transition-state theory on rev-vdW-DF2//r2SCAN+rVV10 predicts that the reaction HfCl4 → HfCl3* + Cl* at a full inhibitor layer of pyridine (bound by pyridine → C5H4N* + ½ H2; 4.5 per nm²), less one molecule per cell, on bare TiN(100) (1.78 nm² cell, gas at 10 Pa) (remark: not checked against measurements; an unconfirmed saddle; other bonds change too; with estimated vibrations) has an Arrhenius activation energy Ea with the adsorbed state as initial state, T = 250 °C of 0.86 eV, a log10 of the surface reaction rate constant relative to the adsorbed state, k in s⁻¹, T = 250 °C of 4.8, a log10 kr (reverse reaction, kr in s⁻¹) at 250 °C of 6.0 and a log10 of the site-normalized forward reaction rate in s⁻¹ at 250 °C, treating the reaction as irreversible of -2.6.
transition-state theory on r2SCAN+rVV10 predicts that the reaction O-H* + Hf(MeCp)2Me(OMe) → O-Hf(MeCp)2Me* + MeOH (Hf(MeCp)2Me(OMe) = methoxo(methyl)bis(methylcyclopentadienyl)hafnium) at a full inhibitor layer of aniline (bound by aniline + OH* → C6H6N* + H2O; 4.2 per nm²), less one molecule per cell, on amorphous HfO₂ with 6.7 OH/nm² (10 Pa gas pressure, 1.19 nm² cell) (remark: not checked against measurements; a surface atom is drawn up, over an unknown barrier; an unconfirmed saddle; one patch of a glass that a learned potential made; with estimated vibrations) has an Arrhenius activation energy Ea with the adsorbed state as initial state, T = 250 °C of 2.19 eV, a log10(A / s⁻¹) for the reaction from the adsorbed state at 250 °C of 10.8, a log10 of the surface reaction rate constant relative to the adsorbed state, k in s⁻¹, T = 250 °C of -10.2, a log10 kr (reverse reaction, kr in s⁻¹) at 250 °C of 6.7 and a log10 of the reactive sticking coefficient at 250 °C of -21.3.
transition-state theory on HSE06-D3(BJ)//r2SCAN+rVV10 predicts that the reaction O-H* + HfCp(OMe)3 → O-Hf(C5H5)(OMe)2* + MeOH (HfCp(OMe)3 = (cyclopentadienyl)trimethoxohafnium) on β-Si₃N₄(0001) surface with OH and NH densities of 6.0 and 6.0 nm⁻², respectively (10 Pa gas pressure, 1.50 nm² cell) (remark: r2SCAN+rVV10 missed its lab check on sticking probabilities; the slab has a lower form) has an Arrhenius activation energy Ea with the adsorbed state as initial state, T = 250 °C of 0.23 eV, a log10 of the surface reaction rate constant relative to the adsorbed state, k in s⁻¹, T = 250 °C of 10.8, a log10 kr (reverse reaction, kr in s⁻¹) at 250 °C of 7.2 and a log10 of the reactive sticking coefficient at 250 °C of -0.3.
transition-state theory on optB88-vdW//r2SCAN+rVV10 gives the reaction O-H* + Ru(EtCp)2 → O-Ru(EtCp)* + EtCpH (Ru(EtCp)2 = bis(ethylcyclopentadienyl)ruthenium) at a full inhibitor layer of HCOOH (bound by HCOOH + OH* → CHO2* + H2O; 1.4 per nm²), less one molecule per cell, on methylated amorphous SiO₂ as a model for SiOCH, with 2.8 Si–CH₃ nm⁻² and 1.4 OH nm⁻² (10 Pa gas pressure, 1.45 nm² cell) (remark: not checked against measurements; one patch of a glass that a learned potential made; the slab may have a lower form; with estimated vibrations) an Arrhenius activation energy Ea with the adsorbed state as initial state, T = 250 °C of 2.19 eV, a log10 of the surface reaction rate constant relative to the adsorbed state, k in s⁻¹, T = 250 °C of -7.9, a log10 kr (reverse reaction, kr in s⁻¹) at 250 °C of 7.5, an Arrhenius activation energy of the gaseous product's desorption step, 250 °C of 1.35 eV, a log10 k_des (k_des in s⁻¹) for the gaseous product at 250 °C of 6.3 and a log10 of the reactive sticking coefficient at 250 °C of -20.1.